| Compound | Space group | System | Functional | Remark | Result |
|---|---|---|---|---|---|
| aqueous cleavage of the Ti-N bond of Ti(OOH)(OH)2-NHTi(OH)3 (a cluster model of titanium nitride in peroxide) by HF2⁻ | - | 3 additional explicit H₂O, etchant at 1 mol L⁻¹, path starting with binding of the new group at the metal center | LC-ωPBE-D3(BJ)/SMD//B3LYP-D4 | this method missed its lab check; includes the metal's uptake of water; the metal may hold too few waters; forms with a further bridge, which can be much lower, were left out | ΔG of the reactant complex vs. separated reactants (25 °C) 12.7 kJ mol⁻¹; Gibbs free energy difference ΔG at 25 °C of transition state 1 (Ti-F formation accompanied by H transfer) with respect to the sum of the isolated reactants 30.2 kJ mol⁻¹; ΔG(INT1) at 25 °C relative to separated reactants (scissile bond intact, incoming non-water ligand coordinated to the metal) -20.3 kJ mol⁻¹; ΔG(separated reactants → transition state 2) for forming the Ti–F bond at 25 °C -0.5 kJ mol⁻¹; ΔG(separated reactants → Int2) at 25 °C, with the bond still intact and a new ligand other than water on the metal -52.7 kJ mol⁻¹; relative Gibbs energy of TS3 (Ti-N scission, 25 °C, separated reactants = 0) -27.6 kJ mol⁻¹ |
| ScAlGe | Cmcm | r2SCAN structure, axes a < c < b | r2SCAN meta-GGA | - | G/A (ballistic) across (111) 0.422 ×10¹⁵ S/m² |
| gamma-MoNi3 | - | axes labelled so that a is shorter than b | LAK | not checked against measurements | product of bulk resistivity and electron mean free path for current along a, with constant mean free path 20.3 ×10⁻¹⁶ Ω m²; ρ₀λ product along b (constant mean free path approximation) 4.89 ×10⁻¹⁶ Ω m²; c-axis ρ₀λ figure of merit in the constant-mean-free-path approximation 28.9 ×10⁻¹⁶ Ω m²; (ρ₀λ)_avg, average over transport directions, constant mean free path 10.4 ×10⁻¹⁶ Ω m² |
| HfO2 on InGa3Zn2O8 (both amorphous) | - | O atom (bonded to 2 Ga at 1.94 to 2.15 Å, 1 Zn at 1.98 Å and 1 In at 2.21 Å; 2.3 Å from the defect's centre; 4.7 Å into the amorphous InGa3Zn2O8 from the interface) at an O vacancy (charge +2; 4.1 Å into the amorphous InGa3Zn2O8 from the interface) in a stack | HSE06 ΔSCF | atoms' shifts narrowly missed their lab check; one small model of the interface; includes a wider rearrangement of the stack; atoms move off their sites | O 1s binding energy shift relative to the average inside the defect-free amorphous InGa3Zn2O8 1.32 eV |
| gaseous SiFCl2Br⁻ | - | doublet, anion of: bromodichlorofluorosilane | ωB97X-D3(BJ) | - | Hirshfeld spin on F 0.02; minimum Cl atomic spin population (Hirshfeld) 0.06; highest Cl Hirshfeld spin population 0.18; Hirshfeld spin on Br 0.24 |
| NH2 on a suspended single layer of WSe2 | - | associative (non-dissociative) adsorption at 0.66 nm⁻² | r²SCAN+rVV10 | - | minimum nonbonded N(ads)···Se(surf) distance 2.87 Å; largest N-H bond length change upon adsorption 0.001 Å |
| reaction of the HF2⁻ anion with Ge(SiH3)(OH)2–SiH3 (model compound for SiGe) that cleaves the Ge–Si linkage in water | - | 3 extra explicit H2O, [etchant] = 1 M, direct, adduct-free alternative to the lowest pathway found | r²SCAN-D4/SMD//B3LYP-D4 | this method missed its lab check; ωB97M-V's barriers for Ge and SiGe are far above those from measured etch rates | ΔG‡ at 25 °C (maximum rise in G from the reactants or any prior minimum) 127.9 kJ mol⁻¹ |
| Hf0.5Zr0.5O2:Sr (3.12 cat%) in the monoclinic P21/c phase with compensating V_O on 1.56% of sites | - | in-plane lattice fixed to the polar phase's (111) plane at +3% biaxial strain, most stable orientation of this phase, one Zr16Hf15SrO63 special quasirandom structure | r²SCAN+rVV10 | - | ECN(O) 3.3; mean bond length at O sites 2.135 Å |
| amorphous Ga2O3 | - | Ga atom (bonded to 4 O; 2.46 Å from the defect) at an O vacancy (charge 0; the missing O was bonded to 3 Ga; nearest metals Ga at 1.2 Å, Ga at 1.9 Å, Ga at 2.5 Å, Ga at 3.3 Å and Ga at 3.4 Å) | r2SCAN meta-GGA | such values missed their lab check; a learned potential made the glass; includes a lasting rearrangement of the glass | ⁷¹Ga quadrupolar coupling constant C_Q -15.6 MHz; asymmetry parameter of the nuclear quadrupole interaction 0.51 |
| amorphous InGaZnO4 of low density (5.24 g/cm³) | - | Zn atom (bonded to 4 O; 2.65 Å from the defect) at interstitial H (charge -1; as a hydroxyl; nearest metals Zn at 2.5 Å, In at 2.5 Å, In at 2.6 Å, Zn at 2.6 Å and In at 3.6 Å) | r2SCAN meta-GGA | such values missed their lab check; a learned potential made the glass; metals trap two of the electrons, and in HSE06 such forms are almost never as stable as charge +1; includes a lasting rearrangement of the glass | ⁶⁷Zn NQCC (C_Q) 25.4 MHz; asymmetry parameter of the nuclear quadrupole interaction 0.72 |
| gas-phase ion-pair formation e⁻ + SbMe2(NCO) → SbMe(NCO)⁺ + CH3⁻ + e⁻ | - | - | r²SCAN-D4//ωB97X-D3(BJ) | not checked against measurements | thermochemical threshold E_th(0 K) 10.23 eV |
| amorphous In-Ga-Zn oxide (In:Ga:Zn = 5:1:6) | - | Zn atom (bonded to 4 O; 3.53 Å from the defect) at an O vacancy holding one H (charge -1; as H on metal; the missing O was bonded to 1 In, 1 Ga and 1 Zn; nearest metals Ga at 1.8 Å, Zn at 2.1 Å, In at 2.7 Å, In at 3.0 Å and Zn at 3.0 Å) | r2SCAN meta-GGA | such values missed their lab check; a learned potential made the glass; it may ionize in a larger cell; metals trap two of the electrons, and in HSE06 such forms are almost never as stable as charge +1; includes a lasting rearrangement of the glass | ⁶⁷Zn NQCC (C_Q) 14.6 MHz; asymmetry parameter of the nuclear quadrupole interaction 0.42 |
| bare W(110) surface | - | surface W atom (bonded to H and 10 W, and to C of the adsorbate; level with the adsorbate-free surface's top heavy atom) beside the adsorbed product of the step AlMe3 → AlMe2* + Me*, coverage 0.88 × 10¹⁴ cm⁻² | r²SCAN on r²SCAN+rVV10 geometries | the product may have lower forms | ground-state Bader charge of W 0.13 e; Bader atomic charge q(W) in the core-hole final state, hole charge counted -0.45 e |
| the gas-phase oxidative addition Ir(acac)(cod) + SiH4 → IrH(SiH3)(acac)(cod) | - | acac: acetylacetonate, cod: 1,5-cyclooctadiene | ωB97X-D3(BJ) | - | Hirshfeld charge q_Ir in reactant 1 0.20 e; separation between the Si and H atoms of the second reactant's reacting bond 1.48 Å; Mayer's bond order for the reacting silicon-hydrogen bond in the second-listed reactant 0.96; Hirshfeld (stockholder) charge of silicon in the second reactant 0.29 e |
| reaction HCl* → Cl* + H* on Mo/Si-terminated tetragonal MoSi2(110) | - | - | RPBE//rev-vdW-DF2 | not checked against measurements | reaction energy at infinite separation of the adsorbed species -1.10 eV |
| gas-phase dissociative electron attachment e⁻ + ZnCl(iPr-amd) → Zn(iPr-amd)⁻ + Cl | - | iPr-amd: N,N'-diisopropylacetamidinato | B2GP-PLYP-D3(BJ)//ωB97X-D3(BJ) | not checked against measurements | thermochemical threshold E_th(0 K) 3.70 eV |
| O(2×2)/Ru(0001) surface with hcp-site O at 1/4 ML coverage | - | Cl atom (in Cl3Hf; bonded to Hf, and to Ru of the surface; one of 2 alike) of the adsorbed product of the step HfCl4 → HfCl3* + Cl*, coverage 0.99 × 10¹⁴ cm⁻² | r²SCAN+rVV10 | the product may have lower forms | length of the Cl–Hf bond 2.51 Å; r(Cl_ads–Ru_surf) 2.48 Å; vertical offset Δz from the highest non-H atom of the pre-adsorption surface 1.3 Å |
| interstitial O at the coincidence interface of tetragonal MoSi2(110) with Ta-terminated WC-type TaN(0001) | - | one solute atom per 0.71 nm², matched at 4:9 surface cells, rotated by 0.1°, TaN strained by 2.8% and 2.5% | r2SCAN meta-GGA | not checked against measurements; an idealized interface, with no sites tried inside the TaN; the host has moments that may be an artifact; the conductor would break within itself first | E_seg,FS (interstitial site in bulk MoSi2, solute on the MoSi2 fracture surface, negative if favourable) -4.77 eV |
| wurtzite-structure GaN containing 4.17 at.% lithium and 8.33 at.% titanium relative to total cations | - | zero pressure, one Ga42Ti4Li2N48 SQS | r²SCAN+rVV10 | not checked against measurements | k_t² 1.9 % |
| 2H-phase MoSe2 (P63/mmc) with 6.25% substitution of Br for Se (dopant density 2.0×10²¹ cm⁻³) | - | layered bulk crystal, periodic neutral dopants, pristine r2SCAN+rVV10 cell, no SOC | TASK on r²SCAN+rVV10 geometries | not checked against measurements; its carriers are neither clearly free nor bound; the conduction band edge is ill-defined | shift on doping of the fourth-lowest level into which the conduction band edge splits (majority spin) 0.072 eV; spectral weight of the fourth-lowest level into which the conduction band edge splits (majority spin) 12 % |
| gaseous (allyl)(cyclopentadienyl)palladium (PdCp(allyl)) | - | Pd atom (bonded to 8 C), molecule in isolation | RPBE ΔSCF on r²SCAN+rVV10 geometries | its lab check passed, but lacked some of these elements; its calibration, in a metal, may not carry over; less sure for a transition metal in a compound | Pd 3d5/2 core-electron binding energy (CEBE) relative to vacuum after calibration to a single measured line 343.00 eV |
| a-SiO2 | - | reaction Si-O + H2S → Si-SH + H-O of one molecule with one Si-O bond, before the molecule arrives, at one 1.63 Å bond selected for its low-energy transition state, attacked Si coordinated to 4 O, leaving O to 2 Si at 117° to that bond | r²SCAN+rVV10 | a learned potential made the glass | Bader charge on the attacked Si atom 3.25 e; Bader charge on the leaving O atom -1.62 e |
| the gas-phase ion-pair formation e⁻ + CH2FCH2F → CH2FCHF⁺ + H⁻ + e⁻ | - | parent molecule: 1,2-difluoroethane | ωB97M-V//ωB97X-D3(BJ) | not checked against measurements | thermochemical threshold E_th(0 K) 11.82 eV |
| H-saturated Si(100)-2×1 (two H per dimer, one on each Si) | - | reaction Si-H* + AlMe2Cl → Si-AlMeCl* + CH4 (ligand exchange on a hydrogen-ended surface), simulation cell of area 1.18 nm² | transition-state theory on RPBE//r²SCAN+rVV10 | not checked against measurements | common logarithm of the reaction rate in s⁻¹ per open site under 1 Torr of reactant gas at 100 °C -18.6; common logarithm of the reaction rate in s⁻¹ per open site under 1 Torr of reactant gas at 200 °C -14.6; common logarithm of the reaction rate in s⁻¹ per open site under 1 Torr of reactant gas at 300 °C -12.0; common logarithm of the reaction rate in s⁻¹ per open site under 1 Torr of reactant gas at 400 °C -10.1 |